{"compound": "Ag2Cu5", "space_group": "I4/mmm, No. 139", "system": "optimized from an Immm cell", "method": "vdW-DF-C09", "remark": "doubtful: it includes the strain energy of another functional's geometry", "E − E(I4/mmm) [meV/atom]": 0.56}
{"compound": "Ir3Au", "space_group": "P4/mmm, No. 123", "method": "DFT-r2SCAN", "remark": "doubtful", "E − E(I4/mmm) [meV/atom]": -145.5}
{"compound": "NbNi3", "space_group": "R-3m, No. 166", "method": "WC", "remark": "doubtful: it includes the strain energy of another functional's geometry", "E − E(I4/mmm) [meV/atom]": 35.00}
{"compound": "WZnAl2", "space_group": "Pmm2, No. 25", "method": "DFT-HSE06", "remark": "doubtful: it includes the strain energy of another functional's geometry", "E − E(I4/mmm) [meV/atom]": 136.2}